Computed values

MgMnSe2 in P4/mmm, tetragonal (at p = 10 GPa) was studied in PBEsol+DMFT (remark: not the ground state), where its largest local d moment surviving at long times in the paramagnet equals 4.276 μB and its largest unscreened (instantaneous) d-shell local moment equals 4.338 μB.